formula	space group	system	method	average nearest-neighbor distance [Å]	height difference between the highest and lowest nuclei in the film [Å]	smallest interatomic separation [Å]
TiMoN	Imma	(110) surface, 4.5 Å film	PBEsol	1.952	2.981	1.878